DFT results

Within r2SCAN meta-GGA, Cu2PtSc3 (P-3m1) is found to have an RMS Fermi velocity vF,rms of 4.32 10⁵ m/s, a ħω_p,a of 4.17 eV, a plasma energy along the b direction of 4.17 eV and a Drude plasma frequency for E ∥ c of 4.25 eV.
Within r2SCAN+rVV10, Li at an interstitial site in ordered MgSnAs1.5P0.5 (C2) (remark: may include the filling of a band) is found to have a single-atom lithium binding energy in the host of -0.01 eV and an insertion voltage V_ins (one Li atom added) of -0.01 V.
Within r2SCAN meta-GGA, Zr4AlN3 (P63/mmc) is found to have a V/N of 14.2 Å³/atom.
Within r2SCAN+rVV10, against HSE06's band edges, vanadium incorporated on the Sb sublattice in ordered Sb2Se2.25S0.75 (P-1) is found to have a donor ionization energy of 0.86 eV, an acceptor level above the VBM of 0.89 eV, a depth of the deepest CTL from the closest band edge of 0.63 eV, a defect emission peak energy of 0.41 eV and a classical carrier capture barrier ΔEb of 0.09 eV.
Within r2SCAN+rVV10, ZnLaSbO (P4/nmm) is found to have a ΔEf of -1.96 eV atom⁻¹.
BaNbS3 (P63/mmc) was studied in r2SCAN meta-GGA, where its ΔEf equals -1.75 eV atom⁻¹.
Within r2SCAN meta-GGA, Cu5S4 (I-42m) is found to have a ΔEf of -0.27 eV atom⁻¹.
The (100) surface of Pd5Se8 (F-43m) (slab: large) was studied in RPBE, where its E_ads(H) from RPBE equals 0.137 eV, its E_ads of CO (RPBE) equals -0.29 eV and its ΔE(*H) − ΔE(*CO) (GGA-RPBE) equals 0.43 eV.
Within r2SCAN meta-GGA, IrYO4 (P21/c) is found to have a maximum magnetic moment on an individual atom of 0.68 μ_B, a saturation magnetization of 0.00 T and a ferromagnetic stabilization energy relative to the lowest competing magnetic order of -60 meV per magnetic atom.
Ga15AuIr24La8 (001) (Cmm2) was studied in r2SCAN meta-GGA, where its surface energy γ equals 1.75 J/m2.
GaBaF5 (P212121) was studied in HSE06 hybrid DFT, where its calculated band gap equals 8.49 eV.
L11 AgSbTe2 was studied in r2SCAN+rVV10, where its net magnetic moment μ equals 0.00 μB/atom.